formula  space group  case  method  remark  result
aqueous [Mn(NO3)(OH)(H2O)4]  -  octahedral, sextet, ligand bound by 1 O; ligand, in any protonation state: nitrate  B3LYP-D4/C-PCM with 12 explicit outer waters  -  d_av(Mn–O_ligand) 2.362 angstrom; Mn–O(H) bond length (avg.) 2.085 angstrom; ⟨r(Mn–OH2)⟩ 2.244 angstrom; H-bond count with outer waters (solute as donor) 7; hydrogen-bond number N_HB (donor: outer waters, acceptor: solute) 8
pristine α-Al₂O₃(0001)  -  Zr atom (bonded to 3 N and C, and to 3 O of the surface) of intact adsorbed ZrCp(NMe2)3, coverage 0.73 per nm²  r2SCAN+rVV10  partly dissociated, with a bond stretched by over 18%; at best metastable, as a reacted form is lower  shortest Zr-N bond distance 2.03 angstrom; d_max(Zr–N) 2.45 angstrom; d_Zr-C 2.56 angstrom; distance from Zr to the nearest surface O atom 2.11 angstrom; max. Zr-O bond length (adsorbate-substrate) 2.72 angstrom; height relative to the topmost heavy atom of the surface before adsorption 1.8 angstrom
model native oxide of W: a-WO₃, 4.1 OH nm⁻²  -  reaction O-H* + Ru(C6H6)(chd) → O-Ru(chd)(C6H6·H)* (Ru(C6H6)(chd) = (benzene)(1,3-cyclohexadiene)ruthenium), 1.46 nm² cell, gas at 10 Pa  transition-state theory on optB88-vdW//r2SCAN+rVV10  r2SCAN+rVV10 missed its lab check on sticking probabilities; a lower path may exist; one patch of a glass that a learned potential made; with estimated vibrations  log10 of the forward rate constant from the adsorbed state (s⁻¹) at 250 °C 3.3
H2S adsorbed on a free monolayer of MoS2  -  coverage 0.72 per nm², intact  RPA+rSE@PBEsol//r2SCAN+rVV10  not checked against measurements  adsorption energy E_ads (negative = exothermic) -0.17 eV
β-Si₃N₄  -  complex formed by C on the Si site and Al on the Si site (C_Si–Al_Si), charge 0, spin 1/2, about C1 symmetry, nucleus: C with 3 N at 1.35 to 1.41 Å, part of the defect, 2.58 Å from the atom with the most spin  PBEsol on HSE06 geometries  -  isotropic HFCC for ¹³C 0.08 MHz; dipolar part of the ¹³C hyperfine interaction, (A∥ − A_iso)/2 0.63 MHz; N↑ − N↓ in the atom's Voronoi cell -0.001 electrons
clean (001)-oriented C54 TiSi₂ surface  -  C atom (bonded to 3 F and C) of intact adsorbed CF3COOH, coverage 0.64 per nm²  r2SCAN on r2SCAN+rVV10 geometries  the thin slab distorts; the surface is metastable, as it has a lower form  ground-state q_Bader(C) 1.83 e; atoms-in-molecules (AIM) charge on C with the core vacancy present and its charge counted 0.82 e; change in adsorbate Bader electron population from the ground state to the core-hole state (overestimates electron transfer) 0.49
Ge(100)-(2×1), with one H on each dimer atom  -  reaction Ge-H* + AlMe3 → Ge-AlMe2* + CH4 (ligand exchange on a hydrogen-ended surface), 1.28 nm² cell  r2SCAN+rVV10  not checked against measurements  surface reaction barrier from the adsorbed reactant, E_act 0.78 eV; transition-state energy relative to the separated reactants 0.20 eV; reverse barrier from the adsorbed products 1.37 eV; overall reaction barrier, maximum energy rise from any state to a subsequent state, including product desorption 0.78 eV
monoclinic HfO₂  -  Au on the Hf site (Au_Hf), charge -2, spin 1/2, about C1 symmetry, nucleus: Hf with 7 O at 2.05 to 2.29 Å, 3.04 Å from the atom with the most spin  PBEsol on HSE06 geometries  -  N↑ − N↓ in the atom's Voronoi cell 0.001 electrons
F⁻/ZrF₄(thf) DEA channel (gas phase, ZrF₃(thf) as the neutral fragment)  -  thf: tetrahydrofuran  PBE0-D3(BJ)//ωB97X-D3(BJ)  not checked against measurements  thermodynamic threshold (T = 0 K) 3.39 eV
Pt  Fm3̄m  decohesion between adjacent (110) planes, cut between atomic planes 1.39 Å apart  PBEsol on rescaled r2SCAN geometries  not checked against measurements  Griffith work of fracture after relaxation in a 1×1 in-plane cell (both fracture surfaces together) 4.62 J/m2; unrelaxed cleavage energy (total for both faces) 4.92 J/m2; peak cohesive stress in unrelaxed cleavage, approximated by the stress at r2SCAN's peak-stress opening 30.9 GPa
a-InGaZnO (In:Ga:Zn = 3:1:2)  -  Zn atom (bonded to 4 O; 2.81 Å from the defect) at interstitial H (charge -1; as a hydroxyl; nearest metals Ga at 2.5 Å, In at 2.8 Å, Zn at 2.8 Å, Zn at 3.2 Å and Ga at 3.3 Å)  HSE06 on r2SCAN geometries  such values missed their lab check; a learned potential made the glass; it may ionize in a larger cell; metals trap two of the electrons, and in HSE06 such forms are almost never as stable as charge +1; the sign means little, as η is near 1  ⁶⁷Zn NMR quadrupolar coupling parameter C_Q -24.3 MHz
adsorbed CH₃C(C)CH on Al/Ni-terminated NiAl(110)  -  -  rev-vdW-DF2  -  net charge of the adsorbed species by Bader analysis -1.82 e; adsorption-induced work function change at a coverage of one adsorbate per 0.94 nm² -0.53 eV; top harmonic vibrational frequency of the adsorbed species 3021 1/cm
zb-AlN:Zn,Hf with Zn on 12.5% and Hf on 12.5% of cation sites  -  stress-free, one quasi-random Al36Zn6Hf6N48 cell  DFT-r2SCAN  not checked against measurements  a-axis length 4.469 angstrom
amorphous Ga2O3  -  O atom (bonded to 3 Ga; 2.39 Å from the defect) at an O vacancy holding one H (charge +1; as H on metal; the missing O was bonded to 4 Ga; nearest metals Ga at 1.8 Å, Ga at 2.1 Å, Ga at 2.2 Å, Ga at 2.3 Å and Ga at 3.4 Å)  DFT-r2SCAN  such values missed their lab check; a learned potential made the glass  ¹⁷O QCC (C_Q) 5.33 MHz; η (EFG) 0.68
BHI(a) → BI(a) + H(a) on the Mo(110) facet  -  -  rev-vdW-DF2  this method missed its lab check; the barrier may be far too high, as the path may not begin at the reactant's lowest pose; only an estimate, as no saddle converged  transition-state energy relative to the adsorbed reactant 0.36 eV
zinc blende GaAs  F4̄3m  migration of the Cl interstitial, path: the lowest for long-range travel, charge +1  DFT-r2SCAN  a rival form or path lies close; this method missed its lab check  migration volume (positive if pressure raises the barrier) 4.0 Å³; lowest slope of migration energy vs. tensile biaxial strain in the (001) plane among hop orientations -58 meV/%; rate of change of the diffusion barrier with equibiaxial tensile strain in the (001) plane, highest value over orientations 55 meV/%; lower limit over orientations of the slope of hopping barrier versus tensile strain, uniaxial loading along [110] -29 meV/%; (∂E_m/∂ε)_max over orientations, uniaxial stress along [110], tension positive 29 meV/%
rhodium (100) surface, bare before adsorption, with 7.0 × 10¹⁴ O atoms/cm² adsorbed  -  reaction O(g) → O(surface), 1.15 nm² cell  rev-vdW-DF2//r2SCAN+rVV10  r2SCAN+rVV10 missed its lab check  mean ΔE_rxn from zero up to this coverage -5.14 eV
otherwise clean GaN(112̄0) surface  -  reaction C2H5* + H* → C2H6(g) (recombinative desorption) at two bonded surface atoms (Ga-C2H5 and N-H), 1.14 nm² cell  r2SCAN+rVV10  this method missed its lab check on barriers  ΔE‡ 2.06 eV; reverse barrier from the adsorbed products 1.50 eV
amorphous In₂O₃  -  O atom (bonded to 3 In; 3.23 Å from the defect) at an O vacancy (charge 0; the missing O was bonded to 4 In; nearest metals In at 1.6 Å, In at 1.8 Å, In at 2.4 Å, In at 2.5 Å and In at 3.7 Å)  LAK on r2SCAN geometries  such values missed their lab check; a learned potential made the glass  ¹⁷O QCC (C_Q) 4.98 MHz
reaction Hdmap* → dmap* + H* on Ni-terminated δ-Ni2Si(100) (axes b < a < c)  -  Hdmap: 1-dimethylamino-2-propanol, dmap: 1-dimethylamino-2-propoxide  harmonic transition-state theory on optB88-vdW//rev-vdW-DF2  the same calculation in rev-vdW-DF2 missed its lab check on barriers  decadic logarithm of the forward rate coefficient in s⁻¹ at 200 °C 4.8; decadic logarithm of the forward rate coefficient in s⁻¹ at 300 °C 6.1; decadic logarithm of the forward rate coefficient in s⁻¹ at 400 °C 7.1; log10 of the backward rate constant in site⁻¹ s⁻¹ at 300 °C and unit coverages 2.0; log10 γ at 300 °C, γ = reaction probability per gas-surface collision 0.0
methylated amorphous SiO₂ with 2.8 Si-CH₃/nm² and 1.4 OH/nm² (model of SiOCH)  -  butanal adsorbed, 1.45 nm² cell  r2SCAN+rVV10  not checked against measurements; one patch of a glass that a learned potential made; the slab may have a lower form  adsorption energy for molecular (undissociated) adsorption, negative if favourable -0.84 eV
IrSi  Pnma  Si on Ir's site paired with one Ir vacancy  DFT-PBEsol  not checked against measurements; the perfect crystal would probably distort at 0 K; the crystal distorts easily, so it may depend on the cell; may not be converged with the cell's size  complex binding energy (positive means attraction) for Ir vacancy and Si on Ir's site 0.06 eV
NbC  Fm-3m  Cu migration by the vacancy mechanism, on Nb's site, paired with a vacancy of Nb  RPBE on r2SCAN geometries  not checked against measurements; the ideal crystal is unstable in this method  E_b(solute–vacancy), with E_b > 0 for attraction -0.05 eV
polar o-HfO₂ co-doped on the cation sublattice with Lu (12.5%) and Ta (12.5%)  -  stress-free, one quasi-random Hf24Lu4Ta4O64 cell, uniform polarization reversal with oxygen crossing the cation planes, through Pbcm  HSE06 on r2SCAN+rVV10 geometries  -  calculated band gap E_g (at the transition state) 5.10 eV
reaction Ru(dmbd)* + O* → Ru* + CH3C(CH2)C(CH2)(CH3)O* on Ru(10-11)  -  dmbd: 2,3-dimethylbutadiene  rev-vdW-DF2  this method puts whole depositions too far uphill  surface reaction energy ΔE, each adsorbate in its own cell 0.94 eV
Be-doped wurtzite AlN with 6.25% cation substitution and compensating N vacancies on 2.08% of N sites  -  stress-free, one quasi-random Al45Be3N47 cell  DFT-r2SCAN  not checked against measurements  a-axis length 3.104 angstrom; c-axis lattice parameter 4.957 angstrom
m-ZrO₂  -  Cl on the O site (Cl_O), charge 0, spin 1/2, on the O site with 3 Zr at a mean 2.09 Å, about C1 symmetry, nucleus: O with 4 Zr at 2.10 to 2.30 Å, 2.1 Å from the atom with the most spin  DFT-HSE06  -  isotropic hyperfine interaction with the oxygen-17 nucleus 1.59 MHz; axial component of the ¹⁷O hyperfine tensor, (A∥ − A_iso)/2 -6.72 MHz; C_Q(¹⁷O) -0.44 MHz; quadrupole asymmetry parameter 0.34; N↑ − N↓ in the atom's Voronoi cell 0.071 electrons; l = 1 component of the spin population in the atom's PAW sphere 0.015 electrons
the gas-phase dissociative ionization e⁻ + GeMe2 → GeMe⁺ + CH3 + 2 e⁻  -  -  r2SCAN-D4//ωB97X-D3(BJ)  not checked against measurements; a structure keeps a stray imaginary mode  thermodynamic threshold (T = 0 K) 9.65 eV
dissociative electron capture by gaseous LaCl₃(NH₃) to give LaCl₂(NH₃) + Cl⁻  -  -  B2GP-PLYP-D3(BJ)//ωB97X-D3(BJ)  not checked against measurements  thermodynamic threshold (T = 0 K) 2.08 eV
wurtzite ZnO  P63mc  interstitial Cr  DFT-r2SCAN  -  d_NN(Cr–O) at q = +3 1.92 angstrom
layered hexagonal (held flat) GaN with Sc on 16.7% of the cation sites  -  stress-free, one quasi-random Ga40Sc8N48 cell  r2SCAN+rVV10  -  mean atomic charge of Ga from Bader analysis 1.69 e; mean atomic charge of Sc from Bader analysis 1.90 e; mean atomic charge of N from Bader analysis -1.73 e
anatase-type TiO₂ containing 1 oxygen vacancy and 2 Ti-site Bi for every 16 formula units  -  lowest arrangement found, stress-free, space group P-1, the ideal anatase cell's axes a ≤ b  PBEsol on r2SCAN+rVV10 geometries  not checked against measurements; the anatase cell is partly reconstructed  site-averaged aa component of the Ti Born effective charge tensor 6.11 e; mean Born effective charge Z*_bb of Ti 6.15 e; average Born effective charge of Ti along the c axis 5.46 e; site-averaged aa component of the Bi Born effective charge tensor 3.95 e; mean Born effective charge Z*_bb of Bi 5.51 e; average Born effective charge of Bi along the c axis 5.02 e